Calculated properties

When hexagonal CoO is calculated with r²SCAN+U, the density is 5.21 g/cm³ and the energy above competing phases is -72 meV/atom. In experiments on CoO (rock salt, Fm-3m), the density is 6.44 g/cm³ (303 K, X-ray density).

We ran DFT (r2SCAN) on marcasite-type MnSb2 (Pnnm) and found that its density is 6.85 g/cm³, its energy above competing phases is 34 meV/atom, its cohesive energy is 2.90 eV/atom and its states at Fermi level is 0.34 per eV per atom.

When MgSbTe (Pm) is calculated with r²SCAN+rVV10, the density is 4.67 g/cm³, the energy above competing phases is 22 meV/atom, the cohesive energy is 3.04 eV/atom and the states at Fermi level is 0.03 per eV per atom.

When orthorhombic TaGaC (Ama2) is calculated with DFT (r2SCAN), the density is 10.47 g/cm³, the energy above competing phases is 43 meV/atom, the cohesive energy is 6.55 eV/atom and the states at Fermi level is 0.29 per eV per atom.

We ran DFT (r2SCAN) on tetragonal Np3Si (I4/mmm) and found that its density is 14.48 g/cm³, its energy above competing phases is 68 meV/atom, its cohesive energy is 4.69 eV/atom and its states at Fermi level is 1.41 per eV per atom.

When monoclinic Ag2Ge2RuS5 (P21/c) is calculated with r²SCAN+rVV10, the density is 5.23 g/cm³, the energy above competing phases is 117 meV/atom and the cohesive energy is 3.94 eV/atom.

When tetragonal YMo4N5 (P4/mmm) is calculated with r²SCAN+rVV10, the density is 7.72 g/cm³, the energy above competing phases is 23 meV/atom, the cohesive energy is 6.13 eV/atom and the states at Fermi level is 0.27 per eV per atom.

When orthorhombic YRuSn2 (Pbam) (non-spin-polarized) is calculated with DFT (r2SCAN), the density is 8.28 g/cm³, the cohesive energy is 4.78 eV/atom and the states at Fermi level is 0.52 per eV per atom.